formula & symmetry & functional & remark & energy of mixing from RhAl and CuAl in the Pm-3m structure [meV/atom] \\
\hline
CuRhAl$_2$ & P4/mmm, no. 123 & DFT (PBEsol) & doubtful: the cell and its end members may not have kept one structure & -23.20 \\